Computed values

Formula & Case & Method & Shortest bond length from Fe to the ligand's O [Å] & Longest bond length from Fe to the ligand's O [Å] & Shortest bond length from Fe to water [Å] & Longest bond length from Fe to water [Å] \\
\hline
[Fe(NO3)3(H2O)2](aq) & pentagonal bipyramidal, sextet, ligand bound by 5 O; ligand, in any protonation state: nitrate & B3LYP-D4/C-PCM with no outer waters & 2.003 & 2.192 & 2.058 & 2.069 \\